Calculated properties

With SevenNet-l3i5 (machine-learned potential), we obtain for InFe3C in Pm-3m, #221 a K_0 of 257 GPa.
With GFN1-xTB (tight binding), we obtain for HfGeSi4N8 in Pm, #6 a K_0 of 155 GPa.